| Crystal | System | Functional | Remark | Result |
|---|---|---|---|---|
| amorphous Al2O3 with a surface F coverage of 7.2 nm⁻² | etch step *AlF + *O + HF(g) + HF(g) → *AlF-F + *O-H + HF(g) (HF splitting its H-F bond over AlF and O, with a second HF as the proton's relay), one Al at the site, pre-reaction Al–F 1.78 Å, Al–O 1.80/1.88/1.88/1.88 Å, 1.11 nm² supercell | transition-state theory on RPBE//r2SCAN+rVV10 | not checked against measurements; a higher saddle may lie on the way; a lower path may exist; one patch of a glass that a learned potential made; one site of one small amorphous model; the surface is metastable, as it has a lower form | log10 of the rate constant of crossing the barrier in s⁻¹ (from the adsorbed state, 25 °C) 2.1; log10 of the rate constant of crossing the barrier in s⁻¹ (from the adsorbed state, 250 °C) 6.6; log10 of the rate constant of crossing the barrier in s⁻¹ (from the adsorbed state, 600 °C) 9.0 |
| fourth transition state (TS4) of HF2⁻ attack on the Si-Sn bond of the SiGeSn model cluster SiH2(OH)-SnH3 in water | 3 further explicit waters, etchant at 1 mol/L, associative path; at this point: H transfer | B3LYP-D4/C-PCM | - | Si-Sn distance (bond to the leaving group) 5.341 Å; magnitude of the imaginary frequency 565 cm-1 |